Simulation summary

Crystal	Symmetry	Case	Theory	Remark	Result
Hf2Zr2Ti3N7	R3m, rhombohedral	O_N center (site 2 of 7), 4.76% O	DFT-HSE06	-	DOS near E_F (about ±0.4 eV) 0.295 states/eV per atom
Nb10MoW	C2/m, monoclinic	-	DFT-HSE06	doubtful: it includes the strain energy of another functional's geometry	E_mix (ref. Nb5Mo and Nb5W, both P-3m1) -0.474 meV per atom